First-principles data

monoclinic Sb1 Se2 Te1 Y4 (No. 10); r²SCAN+rVV10; ⟨ε_2^inter⟩ (800–2500 nm) 17